DFT results

Cd3Al2Pb3C2 (P-6m2), at 3 gigapascals / r²SCAN / unit cell dimension a 4.016 Å / c-axis length 15.79 Å / crystallographic density D_x 7.810 g/cm3 / ⟨d_NN⟩ 2.411 Å / mean first-shell distance at the Pb site 2.312 Å